Simulation summary

At the DFT (r2SCAN) level, Mg3ZrNi8 [P3m1] shows a nearest neighbours (Ni–Ni) of 2.37 Å, a nearest neighbours (Mg–Ni) of 2.73 Å and a nearest neighbours (Zr–Ni) of 2.77 Å. At the r²SCAN+rVV10 level, CsTl2SF [P21/m, #11] shows a nearest neighbours (Tl–F) of 2.34 Å, a nearest neighbours (Cs–F) of 2.82 Å and a nearest neighbours (Tl–S) of 2.87 Å. According to DFT (r2SCAN), intermetallic ZrPd9Al2 [P4/mmm, #123] has a nearest neighbours (Pd–Al) of 2.69 Å, a nearest neighbours (Pd–Pd) of 2.73 Å and a nearest neighbours (Zr–Pd) of 2.79 Å. At the DFT (r2SCAN) level, intermetallic WMnIr6 [P4/mmm, #123] shows a nearest neighbours (Ir–Ir) of 2.70 Å, a nearest neighbours (W–Ir) of 2.71 Å and a nearest neighbours (Mn–Ir) of 2.72 Å. At the r²SCAN+rVV10 level, the rubidium terbium actinium selenide Rb3TbAc2Se6 [C2/m, #12] shows a nearest neighbours (Tb–Se) of 2.93 Å, a nearest neighbours (Ac–Se) of 3.11 Å and a nearest neighbours (Rb–Se) of 3.42 Å. At the r²SCAN+U level, MnFe3Sn2(PO4)6 [R3, #146] shows a nearest neighbours (P–O) of 1.49 Å, a nearest neighbours (Fe–O) of 1.89 Å, a nearest neighbours (Mn–O) of 2.04 Å and a nearest neighbours (Sn–O) of 2.07 Å. At the r²SCAN+rVV10 level, dichlorobis(hydrazine)manganese(II) (MnN4H8Cl2) [C2/m, #12] shows a nearest neighbours (N–H) of 1.02 Å, a nearest neighbours (Mn–N) of 2.26 Å and a nearest neighbours (H–Cl) of 2.43 Å. According to r²SCAN+rVV10, SbF3 [P4/nmm] has a nearest neighbours (Sb–F) of 1.91 Å. At the DFT (r2SCAN) level, the silver scandium tin sulfide Ag2Sc2SnS6 [C2/m, #12] shows a nearest neighbours (Ag–S) of 2.55 Å, a nearest neighbours (Sn–S) of 2.55 Å and a nearest neighbours (Sc–S) of 2.60 Å. According to DFT (r2SCAN), intermetallic SrLaIn2 [P21/m, #11] has a nearest neighbours (In–In) of 3.00 Å, a nearest neighbours (La–In) of 3.32 Å and a nearest neighbours (Sr–In) of 3.55 Å. At the DFT (r2SCAN) level, the palladium lead arsenide Pd3Pb2As [Cmc21, #36] shows a nearest neighbours (Pd–As) of 2.49 Å and a nearest neighbours (Pd–Pb) of 2.78 Å. At the DFT (r2SCAN) level, HfZrRh2Cu2In2 [P-4m2, #115] shows a nearest neighbours (Cu–In) of 2.77 Å, a nearest neighbours (Hf–Cu) of 2.77 Å, a nearest neighbours (Hf–Rh) of 2.77 Å, a nearest neighbours (Rh–In) of 2.77 Å and a nearest neighbours (Zr–Rh) of 2.80 Å. At the DFT (r2SCAN) level, ScNiPt4Ga2 [P4/mmm] shows a nearest neighbours (Ni–Pt) of 2.67 Å, a nearest neighbours (Pt–Ga) of 2.67 Å and a nearest neighbours (Sc–Pt) of 2.76 Å. According to DFT (r2SCAN), La2Ir5Cu5 [Pmmm] has a nearest neighbours (Cu–Cu) of 2.53 Å, a nearest neighbours (Ir–Cu) of 2.54 Å and a nearest neighbours (La–Cu) of 3.00 Å. At the r²SCAN+rVV10 level, the rubidium samarium silver selenide RbSm2Ag3Se5 [Cmcm, #63] shows a nearest neighbours (Ag–Se) of 2.62 Å, a nearest neighbours (Sm–Se) of 2.89 Å and a nearest neighbours (Rb–Se) of 3.45 Å. According to r²SCAN+rVV10, the rubidium silver rhodium chloride Rb3Ag2RhCl9 [P-3m1, #164] has a nearest neighbours (Rh–Cl) of 2.36 Å, a nearest neighbours (Ag–Cl) of 2.52 Å and a nearest neighbours (Rb–Cl) of 3.52 Å. According to DFT (r2SCAN), the lanthanum gold zinc silicide LaAuZn2Si [Imm2, #44] has a nearest neighbours (Zn–Si) of 2.43 Å, a nearest neighbours (Au–Si) of 2.53 Å and a nearest neighbours (La–Zn) of 3.26 Å. At the DFT (r2SCAN) level, Ru [Fm-3m] shows a nearest neighbours (Ru–Ru) of 2.68 Å. At the DFT (r2SCAN) level, intermetallic CoCu [P3m1, #156] shows a nearest neighbours (Co–Co) of 2.44 Å and a nearest neighbours (Cu–Cu) of 2.50 Å. At the r²SCAN+rVV10 level, the potassium lithium lutetium chloride K2LiLuCl6 [Fm-3m, #225] shows a nearest neighbours (Li–Cl) of 2.49 Å, a nearest neighbours (Lu–Cl) of 2.55 Å and a nearest neighbours (K–Cl) of 3.57 Å. At the DFT (r2SCAN) level, the sodium calcium mercury fluoride Na2CaHgF6 [R3, #146] shows a nearest neighbours (Ca–F) of 2.23 Å, a nearest neighbours (Na–F) of 2.25 Å and a nearest neighbours (Hg–F) of 2.27 Å. According to DFT (r2SCAN), intermetallic Fe2NbAl [P4/mmm, #123] has a nearest neighbours (Fe–Al) of 2.60 Å and a nearest neighbours (Fe–Nb) of 2.60 Å. According to r²SCAN+U, CeAl(BO3)2 [R-3, #148] has a nearest neighbours (B–O) of 1.37 Å, a nearest neighbours (Al–O) of 1.91 Å and a nearest neighbours (Ce–O) of 2.45 Å. According to r²SCAN+rVV10, the sodium copper vanadium selenide NaCu2VSe4 [P-42m, #111] has a nearest neighbours (V–Se) of 2.33 Å, a nearest neighbours (Cu–Se) of 2.38 Å and a nearest neighbours (Na–Se) of 2.86 Å.